DFT results

formula & space group & method & hole eff. mass (directional harmonic avg.) [mₑ] & Hill shear modulus [GPa] & Young's modulus E in the Hill approximation [GPa] \\
\hline
MgCd2HgSe4 & Amm2, No. 38 & GGA-PBE & 0.132 & 14.79 & 39.93 \\